Computed values

crystal; space group; case; theory; remark; result
Zn5S3Se2; R3m; under 2 GPa; PBEsol+D3(BJ); -; volume 19.4 Å³ per atom
KNbO3; P4mm; +1.5% biaxial strain in the (001) plane; HSE06@PBE; -; calculated smallest direct gap 4.109 eV
cubic perovskite PbSnO3; Pm-3m; -; PBE; doubtful: it includes the strain energy of another functional's geometry; formation energy -1.33 eV per atom
MoFeSn; P63/mmc; -2% (0001) biaxial strain; PET-OMat-S (machine-learned potential); -; "energy relative to the unstrained cell 12.72 meV/atom; mean in-plane stress, positive in tension -6.608 GPa"
TaNbO5; Pmc21; -1.5% (001) biaxial strain; r2SCAN; -; "energy relative to the unstrained cell 2.876 meV/atom; mean in-plane stress, positive in tension -1.353 GPa"
Al3B3N5As; Amm2; -; rev-vdW-DF2; -; formation energy -0.56 eV per atom
CrNbN2; P-6m2; FM spin arrangement; PW91; -; "density of states within about 0.4 eV of the Fermi level 0.561 states/eV per atom; spin polarisation near the Fermi level 54.88 %; largest spin moment on one atom 0.762 μB"
Fe7Co4Ni3; P4/mmm; -; PBEsol; -; calculated band gap 0.00 eV